{"compound": "TiSiO4", "space_group": "C2/m", "system": "-1.5% uniaxial strain along [010]", "method": "DFT-PBEsol", "volume per atom [Å3/atom]": 10}
{"compound": "orthorhombic In2AlN3", "space_group": "Cmc21", "system": "at 10 GPa", "method": "DFT-PBE", "computed Eg (direct) [eV]": 0.722}
{"compound": "orthorhombic BaSrHfTiO6", "space_group": "Pmm2", "method": "vdW-DF2", "volume per atom [Å3/atom]": 14}
{"compound": "trigonal Mg4GeSiO8", "space_group": "P3m1", "method": "PET-OMat-S (machine-learned potential)", "Hill shear modulus [GPa]": 57.31, "Young's modulus (Voigt–Reuss–Hill average) [GPa]": 146.0, "C11 [GPa]": 152.0, "C12 [GPa]": 77.73, "C13 [GPa]": 55.80, "C33 [GPa]": 317.0}
{"compound": "MnP-type iron monoarsenide", "method": "revPBE", "remark": "doubtful", "density of states N(E) averaged over approximately EF ± 0.2 eV [states/eV per atom]": 0.263}
{"compound": "tetragonal Zn2TaNb3Ge4Sb2", "space_group": "I4mm", "method": "SevenNet-l3i5 (machine-learned potential)", "ΔHf [eV atom⁻¹]": -0.1}
{"compound": "trigonal TiMoS3Te", "space_group": "P3m1", "system": "on the lattice of ZrMoS3Te", "method": "DFT (LDA)", "density of states N(E) averaged over approximately EF ± 0.2 eV [states/eV per atom]": 0.573}
{"compound": "rhombohedral In2PBi", "space_group": "R3m", "system": "-0.8% uniaxial strain along [11-20]", "method": "DFT-PBEsol", "c-axis lattice parameter [Å]": 22.13, "density ρ [g/cm3]": 6.250, "mean nearest-neighbour (NN) spacing [Å]": 2.640, "shortest center-to-vertex distance in the Bi coordination polyhedron [Å]": 2.825, "maximum first-shell Bi–neighbour separation r_max [Å]": 2.913, "average Poisson strain [%]": 0.282}
{"compound": "hexagonal manganese monoantimonide", "method": "DFT-PBE", "lowest zone-centre optic mode frequency (negative when imaginary) [cm⁻¹]": 113.6}
{"compound": "B2 ruthenium monoaluminide", "space_group": "Pm-3m", "system": "+2% uniaxial strain along [111]", "method": "DFT-r2SCAN", "lowest zone-centre optic mode frequency (negative when imaginary) [cm⁻¹]": 297.5}
{"compound": "orthorhombic tridymite (silicon(IV) oxide)", "space_group": "C2221", "system": "+3% uniaxial strain along [010]", "lab value": "unstrained SiO2 (amorphous): electronic permittivity 2.25, refractive index 1.46 (infrared)", "method": "DFT-PBEsol", "lowest zone-centre optic mode frequency (negative when imaginary) [cm⁻¹]": 51.98, "one-third of the trace of the high-frequency dielectric tensor": 2.197, "isotropically averaged refractive index n(λ → ∞)": 1.482}
{"compound": "tetragonal MgTaNbO6", "space_group": "P-421m", "method": "DFT-r2SCAN", "hole eff. mass (directional harmonic avg.) [m_e]": 1.962}